Calculated properties

GaAl₂PAs₂(001) (Immm), 5.7 Å slab by r2SCAN => density of states within about 0.2 eV of the Fermi level 0.453 states/eV per atom
Mg₄AlSn(101) (P4/mmm), 15.4 Å slab by PBEsol (remark: doubtful) => density of states within about 0.2 eV of the Fermi level 0.367 states/eV per atom
Au₃Ag (I4/mmm) by PBEsol => density of states within about 0.2 eV of the Fermi level 0.273 states/eV per atom, mean Fermi velocity 12.22 10⁵ m/s
MgZrZn₂ (Fm3̄m) by LDA => density of states within about 0.2 eV of the Fermi level 0.327 states/eV per atom, mean Fermi velocity 5.355 10⁵ m/s
Ti3CrN4 (R-3m), (11-20) surface, 7.4 Å film by v2-sregTM => density of states within about 0.2 eV of the Fermi level 0.438 states/eV per atom, spin polarisation near the Fermi level -5.91 %, largest spin moment on one atom 2.243 μB
PuOs₂Si₂ (I4/mmm) by r2SCAN => density of states within about 0.2 eV of the Fermi level 0.760 states/eV per atom, spin polarisation near the Fermi level 19.56 %, largest spin moment on one atom 4.956 μB
SrIrO₄(001) (C2/c), 5.1 Å slab by MGGAC => density of states within about 0.2 eV of the Fermi level 0.786 states/eV per atom
Nb₆VPt (I4/mmm) by r2SCAN+SOC => density of states within about 0.2 eV of the Fermi level 0.815 states/eV per atom
Fe₂Ga₃(0001) (P3̄m1), 4.9 Å slab by PBEsol => density of states within about 0.2 eV of the Fermi level 0.616 states/eV per atom, spin polarisation near the Fermi level -53.55 %, largest spin moment on one atom 1.871 μB
ZrTiPdIn(110) (P4mm), 10.6 Å slab by rev-vdW-DF2 => density of states within about 0.2 eV of the Fermi level 0.977 states/eV per atom
Sc₃GeTe₂(001) (Fddd), 18.0 Å slab by PBEsol => density of states within about 0.2 eV of the Fermi level 0.458 states/eV per atom
Hf₂Zr₂VSe₁₀ (C2/m), sheet, 1 monolayer by r2SCAN+D3(BJ) => density of states within about 0.2 eV of the Fermi level 0.160 states/eV per atom, spin polarisation near the Fermi level 58.17 %, largest spin moment on one atom 1.344 μB
Yb₅Si₃(101̄1) (P6₃/mcm), 9.5 Å slab by r2SCAN (remark: doubtful) => density of states within about 0.2 eV of the Fermi level 4.705 states/eV per atom
Si2Te (Cmcm), sheet, 1 layer by LDA => density of states within about 0.2 eV of the Fermi level 0.139 states/eV per atom
Ta₂NbIn₂Se₆(101̄1) (R32), 15.2 Å slab by r2SCAN => density of states within about 0.2 eV of the Fermi level 0.246 states/eV per atom
Hf₅AlPb₂(101) (I4/mcm), 4.9 Å slab by r2SCAN => density of states within about 0.2 eV of the Fermi level 0.981 states/eV per atom